[LAK ΔSCF on r²SCAN geometries] amorphous oxide with a metal composition of In:Ga:Zn = 4:1:1, Zn atom (with a share of the trapped electrons; neighbours O at 1.97, 1.98 and 2.47 Å; nearest metal In at 2.53 Å; 2.32 Å from the defect) at interstitial H (charge -1; as a hydroxyl; nearest metals Zn at 2.3 Å, In at 2.5 Å, In at 2.6 Å, In at 2.6 Å and In at 2.8 Å) (remark: not checked against measurements; a learned potential made the glass; it may ionize in a larger cell; metals trap two of the electrons, and in HSE06 such forms are almost never as stable as charge +1; without the cell's charged background, about 0.2 eV higher per unit of positive charge): core-level Zn 2p binding-energy shift (relative to its element's mean in the defect-free film) = -0.07 eV
[r²SCAN on r²SCAN+rVV10 geometries] Mg_Zn + V_O complex at the (21-30)-plane 180° domain wall in wurtzite ZnO, stepped IDB* (a kink each 2½ cells), propagating through movement of those kinks, net defect charge 0, defect coordinates (0.333, 0.667, 0) and (0.333, 0.667, -0.5) referred to the cell of the nonpolar parent phase, one defect in each 89 Å² of wall (remark: not checked against measurements): binding energy to the wall (positive if they attract) = 0.101 eV, size of its energy difference between the two domains = 0.458 eV
[rev-vdW-DF2] cyclo-C(CH2CH3)CH2CH2CH2CH2CH2 adsorbed on Mo(110) (remark: this method missed its lab check): formation energy (against CH4(g) and H2(g)) = 4.80 eV
[binary-encounter-Bethe (BEB) theory on Hartree-Fock orbitals with an ωB97M-V threshold] gaseous WBr4, name: tungsten tetrabromide (remark: not checked against measurements; Hartree-Fock's electronic state may differ from DFT's): total electron-impact ionization cross section at 10 eV = 0.372 Å², total electron-impact ionization cross section at 12 eV = 0.876 Å², total electron-impact ionization cross section at 15 eV = 3.50 Å², total electron-impact ionization cross section at 20 eV = 8.69 Å², total electron-impact ionization cross section at 30 eV = 14.7 Å², total electron-impact ionization cross section at 50 eV = 18.9 Å²
[DFT-PBEsol] H/Ge(110) (H-capped everywhere but the reacting site), band of the umbrella of SiH3 bonded to Si (one mode per cell) at the reacting site after the step Si2H6(g) → Si2H5* + H* (at two bonded surface atoms (bare Ge and bare Ge)), cell area 1.4 nm² (remark: not checked against measurements; the product may have lower forms): infrared intensity (per cell, field normal to the surface) = 26 km/mol
[PBEsol (partly with r²SCAN force constants) + T-matrix and Boltzmann transport] zinc-blende InP (F-43m), As on In's site, neutral, 1e20 defects/cm³ (remark: the same calculation in r2SCAN missed its lab check; from a small supercell, whose images affect the defect strongly): mean phonon-defect scattering rate (0.5 THz) = 0.66 ns⁻¹, mean phonon-defect scattering rate (1 THz) = 24 ns⁻¹, mean phonon-defect scattering rate (1.5 THz) = 110 ns⁻¹, mean phonon-defect scattering rate (2 THz) = 51 ns⁻¹, mean phonon-defect scattering rate (3 THz) = 16 ns⁻¹
[transition-state theory on r²SCAN+rVV10] clean (110) facet of W, reaction Hf(NMe2)4 → Hf(NMe2)3* + NMe2* (Hf(NMe2)4 = tetrakis(dimethylamido)hafnium) at a full inhibitor layer of 3-hexyne (bound by hexyne → C6H9* + ½ H2; 3.4 per nm²), less one molecule per cell,, 1.48 nm² surface unit cell, gas-phase pressure of 10 Pa (remark: not checked against measurements; the product can fall back, so it assumes a further step that takes 1 s; with estimated vibrations): log10 of the net rate per site in s⁻¹, ignoring competing reactions (150 °C) = -15.6, log10 of the net rate per site in s⁻¹, ignoring competing reactions (250 °C) = -16.4, log10 of the net rate per site in s⁻¹, ignoring competing reactions (350 °C) = -16.9
[optB88-vdW//rev-vdW-DF2] reaction TiI2* + H* → TiI* + HI* on Al-terminated γ-TiAl(110) (remark: the same calculation in rev-vdW-DF2 missed its lab check; only an estimate, as no saddle converged): activation barrier from the separately adsorbed reactants = 2.37 eV
[DFT-PBEsol] polar orthorhombic (Pca21) ZrO2 with Al on 6.25% of the cation sites and compensating vacancies on 1.56% of the O sites, (001) film at -3% biaxial strain, one quasi-random Zr30Al2O63 cell, single domain, axis 1 the long one and 3 along the polarization as counted from fluorite (remark: not checked against measurements; functionals disagree widely): piezoelectric constant e33 = -0.13 C/m²
[DFT (r2SCAN)] wurtzite ZnO (P63mc), Li on Zn's site next to Sn on Zn's site, charge +1, atom: Li with 4 O at 1.91 to 2.07 Å, part of the defect: Bader charge of Li (ground state) = 0.86 e
[hybrid DFT (HSE06)] beta-Si3N4, (O(i)–H(i)) defect complex, charge 0, spin 1/2, about C1 symmetry, nucleus: O with 1 H at 0.97 Å, part of the defect and with the most spin (remark: this charge is never the stable one): isotropic ¹⁷O hyperfine coupling a = -57.4 MHz, axial ¹⁷O hyperfine coupling b (A∥ = a + 2b) = -105 MHz, quadrupole coupling eQVzz/h of ¹⁷O = 10.8 MHz, field-gradient asymmetry η = 0.36, net spin on the atom (in its Voronoi cell) = 0.596 electrons, net s spin on the atom (in its PAW sphere) = 0.011 electrons
[PBE0-D3(BJ)] gas-phase reaction InCl2(NMe2) → InCl2 + NMe2 (remark: not checked against measurements): bond dissociation enthalpy at 298 K = 215.0 kJ/mol, reaction entropy at 298 K and 1 bar = 183 J/(mol K)